* trigonal InGaSb2 in P3m1, no. 156: PBEsol+D3 bulk modulus B_0 49 GPa
* orthorhombic TaW in Cmmm, no. 65: DFT (r2SCAN) electronic DOS in a window of about ±0.2 eV centered on the Fermi energy 0.751 states/eV per atom, average Fermi velocity 6.352 10⁵ m/s
* monoclinic In2Ga4PSb5 in Pm, no. 6, magnesium atom occupying an indium lattice site (Mg_In) (next to 4 Sb), 1 in 4: SevenNet-0 (machine-learned potential) ΔE_sub -0.42 eV
* orthorhombic HfNiSi2(100) surface in Pmn21, no. 31, 7.7 Å film: DFT (PBE) surface formation energy 1.34 J/m2
* orthorhombic PbSnS2 in Amm2, no. 38: DFT (r2SCAN) lattice parameter along the a axis 4.168 Å, cell parameter along the b axis 4.131 Å, unit-cell parameter c 11.85 Å, density ρ 6.347 g cm⁻³, avg. NN distance r_NN 2.632 Å, min. internuclear distance 2.530 Å; vs lab value: PbSnS2 (teallite, Pnma): density 6.36 g/cm³ (measured on mineral)
* PtNiCuAl2 in P3m1: SevenNet-0 (machine-learned potential) stiffness matrix element C44 35.42 GPa
* AlBP2 in P3m1, (11-20) surface, 10.5 Å film: DFT (PBEsol) avg. NN distance r_NN 2.050 Å, distance between the top and bottom atomic planes of the slab 9.618 Å, min. internuclear distance 1.913 Å
* tetragonal BaFe2PAs in I4mm, no. 107, cesium atom occupying a barium lattice site (Cs_Ba), 1 in 5: vdW-DF-cx electronic DOS in a window of about ±0.4 eV centered on the Fermi energy 0.786 states/eV per atom
* cubic MgIr2Si in Fm-3m, no. 225: DFT (LDA) electronic DOS in a window of about ±0.2 eV centered on the Fermi energy 0.420 states/eV per atom, average Fermi velocity 3.156 10⁵ m/s
* MgCdS2 in P3m1: MACE-MPA-0 (machine-learned potential) volume 24.7 Å^3/atom
* orthorhombic PtRuPd2Ni2Si3 in Amm2, no. 38: MACE-MPA-0 (machine-learned potential) bulk modulus B_0 182 GPa
* tetragonal MnCr2O4 in I41md, no. 109, tin atom occupying a chromium lattice site (Sn_Cr), 1 in 8: DFT (LDA) ΔE_sub 2.62 eV
* Ga3Te2Se, bismuth atom occupying a tellurium lattice site (Bi_Te) (site 4 of 4) in a sheet, 1 in 12: PBEsol+D3 (remark: doubtful: the k-mesh, or the interpolation on it, may be too coarse) E_vac − E_F 4.94 eV
* orthorhombic SrBiO2Br in Cmcm, no. 63: hybrid DFT (HSE06) calculated lowest direct band-gap energy E_dir 4.446 eV
* orthorhombic GeSc2SeTe3(100) surface in Imm2, no. 44, 14.5 Å film: hybrid DFT (HSE06) calculated electronic band gap 1.18 eV
* 3R graphite (C), freestanding sheet, 4 layers: rev-vdW-DF2 (remark: doubtful) E_vac − E_F 4.46 eV; vs lab value: C (graphene): work function 4.5 eV (monolayer, neutral graphene)
* monoclinic HfTa2Nb3N6 in Pm, no. 6: DFT (r2SCAN) electronic DOS in a window of about ±0.4 eV centered on the Fermi energy 0.261 states/eV per atom
* hexagonal Zr2N2S in P63/mmc, no. 194, neutral vacancy on the zirconium sublattice (V_Zr), 40-atom cell, from the pure elements: SevenNet-l3i5 (machine-learned potential) E_form 9.99 eV
* cubic Laves phase ZrMo2, neutral vacancy on the zirconium sublattice (V_Zr), 24-atom cell: DFT (r2SCAN) electronic DOS in a window of about ±0.4 eV centered on the Fermi energy 0.807 states/eV per atom
* tetradymite-type Sb2SeTe2 in R-3m, no. 166, neutral vacancy on the antimony sublattice (V_Sb), 35-atom cell, from the pure elements: r²SCAN+D4 (remark: doubtful: it includes the strain energy of another functional's geometry) E_form 1.60 eV
* monoclinic SnGe3SeSTe2 in Pm, no. 6: GLLB-SC m_e* 0.38 mₑ
* tetragonal V4Zn5 in I4/mmm, no. 139, indium atom occupying a zinc lattice site (In_Zn) (8-fold site), 20% In: WC (remark: doubtful: the average over energy may be far from the value at the Fermi level itself, and can even change the other way) electronic DOS in a window of about ±0.4 eV centered on the Fermi energy 0.605 states/eV per atom
* trigonal CdZn2S2Se in P3m1, no. 156, aluminum atom occupying a cadmium lattice site (Al_Cd), 1 in 4: DFT (PBEsol) lattice parameter along the a axis 3.942 Å, unit-cell parameter c 9.777 Å, average distance from the dopant site to its 4 nearest neighbors 2.370 Å, ΔV/V (per-atom volumes) -0.387 %
* cubic Ag2O(111) surface, 10.9 Å film: HSEsol VBM depth below vacuum 5.81 eV